Calculated properties

K1 Mn1 O8 W2 in P-1 by r2SCAN => ρ$_{calc}$ 6.32 g cm⁻³, decomposition energy (negative if stable) 28 meV per atom, cohesive energy E$_{c}$ 5.85 eV per atom
Pd3 Tl1 in Pm-3m by r2SCAN => ρ$_{calc}$ 13.12 g cm⁻³, cohesive energy E$_{c}$ 3.81 eV per atom, density of states at the Fermi level 0.857 per eV per atom
Pd5Hg2Sb in P4/mmm by r2SCAN => ρ$_{calc}$ 13.00 g cm⁻³, decomposition energy (negative if stable) 42 meV per atom, cohesive energy E$_{c}$ 3.28 eV per atom, density of states at the Fermi level 0.44 per eV per atom
Au2 Nb5 Zn1 in P4/mmm by r2SCAN => ρ$_{calc}$ 10.95 g cm⁻³, decomposition energy (negative if stable) 195 meV per atom, cohesive energy E$_{c}$ 5.01 eV per atom, density of states at the Fermi level 0.61 per eV per atom
In1 Zr2 in P6$_{3}$/mmc by r2SCAN => ρ$_{calc}$ 7.35 g cm⁻³, decomposition energy (negative if stable) 9 meV per atom, cohesive energy E$_{c}$ 4.93 eV per atom, density of states at the Fermi level 1.07 per eV per atom
Mo1 P4 Si2 in R3m by r2SCAN => ρ$_{calc}$ 3.42 g cm⁻³, decomposition energy (negative if stable) -14 meV per atom, cohesive energy E$_{c}$ 4.43 eV per atom
B1 Ir3 Y1 in Pm-3m by r2SCAN => ρ$_{calc}$ 15.17 g cm⁻³, decomposition energy (negative if stable) 39 meV per atom, cohesive energy E$_{c}$ 7.03 eV per atom, density of states at the Fermi level 0.47 per eV per atom
FeSi-type OsSi in P213 by r2SCAN => ρ$_{calc}$ 13.46 g cm⁻³, decomposition energy (negative if stable) -2 meV per atom, cohesive energy E$_{c}$ 6.77 eV per atom; vs lab value: density 13.71 g/cm³ (FeSi type)